DFT results

PbSn2GeTe4 (space group Cm) (pair: Pb Sn) was studied in PET-MAD, in a cluster expansion on structures that the potential relaxed and DFT didn't, where its disordering temperature T_dis (MLIP-CE) equals 60 K, its complete disordering temperature (MLIP-based cluster expansion) equals 410 K, its antisite fraction at 1000 K from an MLIP-based cluster expansion equals 64 % and its ordering energy from an MLIP-based cluster expansion equals 1 meV per atom.
Within PET-MAD, in a cluster expansion on structures that the potential relaxed and DFT didn't, BeAlSiO3N (space group P2_1/m, no. 11) (pair: Al Be) is found to have a disordering temperature T_dis (MLIP-CE) of 2660 K, an antisite fraction at 1000 K from an MLIP-based cluster expansion of 0.8 % and an ordering energy from an MLIP-based cluster expansion of 55 meV per atom.
ordered Hg0.5Zn0.5Se (space group I-42d, no. 122) (pair: Hg Zn) was studied in PET-MAD, in a cluster expansion on structures that the potential relaxed and DFT didn't, where its disordering temperature T_dis (MLIP-CE) equals 290 K, its complete disordering temperature (MLIP-based cluster expansion) equals 300 K, its antisite fraction at 1000 K from an MLIP-based cluster expansion equals 50 % and its ordering energy from an MLIP-based cluster expansion equals 9 meV per atom.
Within PET-MAD, in a cluster expansion on structures that the potential relaxed and DFT didn't, ZnTiN2 (space group I-42d, no. 122) (pair: Ti Zn) is found to have a disordering temperature T_dis (MLIP-CE) of 1460 K, a complete disordering temperature (MLIP-based cluster expansion) of 1480 K, an antisite fraction at 1000 K from an MLIP-based cluster expansion of 0.0 % and an ordering energy from an MLIP-based cluster expansion of 85 meV per atom.
B2 FeCo (space group Pm-3m) was studied in PET-OMATPES, in a cluster expansion on structures that the potential relaxed and DFT didn't, where its disordering temperature T_dis (MLIP-CE) equals 1990 K, its complete disordering temperature (MLIP-based cluster expansion) equals 2160 K, its antisite fraction at 1000 K from an MLIP-based cluster expansion equals 1.0 % and its ordering energy from an MLIP-based cluster expansion equals 109 meV per atom.